Q: What does r2SCAN meta-GGA give for Sc$_3$Pd$_4$Zn (R$\bar{3}$m, rhombohedral)?
A: The shear modulus is 23.7 GPa, the Young's modulus is 66.8 GPa, the Poisson ratio is 0.41, the density is 7.72 g/cm³, the hydrostatic bulk modulus is 126 GPa and the universal anisotropy index is 2.1.

Task: estimate the r2SCAN meta-GGA result for berthierite (FeSb$_2$S$_4$).
Answer: mean Bader basin volume (Fe) 11.1 Å³, mean Bader basin volume (Sb) 22.5 Å³ and mean Bader basin volume (S) 25.1 Å³